With SG4, we obtain for tetragonal zirconium silicide Zr3Si2 (P4/mbm, No. 127) a density of states within about 0.4 eV of the Fermi level of 0.696 states/eV per atom. Calculations on a hafnium-on-zirconium substitution (HfZr) in hexagonal zirconium iridium boride ZrIr3B4 (P6_3/m, No. 176) (25% Hf substitution) with r²SCAN yield a density of states within about 0.4 eV of the Fermi level of 0.256 states/eV per atom. Calculations on Ca substituting for Sr (site 2 of 2) in Sr2CuSi (R3m) (1 in 26) with HISS (remark: doubtful: the cell isn't fully relaxed) yield a density of states within about 0.4 eV of the Fermi level of 0.498 states/eV per atom. With PBEsol, we obtain for a silicon-on-germanium substitution (SiGe) in Ni2In-type MnCoGe (substitution level 1/12) a density of states within about 0.4 eV of the Fermi level of 0.787 states/eV per atom, a spin polarisation near the Fermi level of -12.35 %, a net spin moment of the cell of 33.74 μB and a largest spin moment on one atom of 2.478 μB. Calculations on a neutral aluminum antisite on the scandium site (AlSc) (8-fold site) in tetragonal Sc-Cu-Al compound Sc3Cu2Al (P4/mmm, No. 123) (24-atom supercell) with r²SCAN yield a density of states within about 0.4 eV of the Fermi level of 0.618 states/eV per atom. Calculations on a calcium-on-strontium substitution (CaSr) (12-fold site) in monoclinic Sr-Zn-Sn compound Sr3Zn2Sn2 (C2/m, No. 12) (substitution level 1/15) with r²SCAN+rVV10 yield a density of states within about 0.4 eV of the Fermi level of 0.420 states/eV per atom. Calculations on La4Bi3Te (I4/mmm) with r²SCAN yield a density of states within about 0.4 eV of the Fermi level of 0.343 states/eV per atom. With PBEsol, we obtain for Sc substituting for W in WV2O6 (P42/mnm) (1 in 4) a density of states within about 0.4 eV of the Fermi level of 0.498 states/eV per atom, a spin polarisation near the Fermi level of 64.13 %, a net spin moment of the cell of 12.8 μB and a largest spin moment on one atom of 1.291 μB. With r²SCAN+rVV10, we obtain for a palladium-on-platinum substitution (PdPt) in cubic Mg-Sc-Pt-Cu compound MgScPtCu (F-43m, No. 216) (substitution level 1/8) a density of states within about 0.4 eV of the Fermi level of 0.534 states/eV per atom. Calculations on Ti4Rh5Cu (P4/mmm) with PBEsol yield a density of states within about 0.4 eV of the Fermi level of 0.861 states/eV per atom. Calculations on a sulfur-on-selenium substitution (SSe) in tetragonal hafnium selenide Hf5Se4 (I4/m, No. 87) (substitution level 1/12) with PBEsol yield a density of states within about 0.4 eV of the Fermi level of 0.491 states/eV per atom. With MS-B86bl, we obtain for a neutral tin vacancy (VSn) in tetragonal Ba-Ir-Sn compound BaIr2Sn2 (I4/mmm, No. 139) (25-atom supercell) a density of states within about 0.4 eV of the Fermi level of 0.533 states/eV per atom.